When Mg2ZnHgS4 [P-42m] is calculated with PBEsol+U, the volume is 22.0 Å³ per atom.